First-principles data

crystal & space group & system & functional & density of states within about 0.4 eV of the Fermi level [states/eV per atom] \\
\hline
C14 TaCr$_{2}$ & - & - & WC & 0.954 \\
ZrTiN & Pmn2$_{1}$ & neutral v$_{N}$ defect, 24-atom cell & DFT-LDA & 0.671 \\